DFT results

Task: estimate the ωB97M-V/SMD//B3LYP-D4 result for the aqueous Ge(OH)-OGeOH + OH⁻ reaction (Ge–O cleavage, GeO cluster model) (3 additional explicit water molecules, 1 M etchant, associative mechanism) (remark: this method missed its lab check).
Answer: Eel(product complex) − Eel(separated reactants) -121.6 kJ mol⁻¹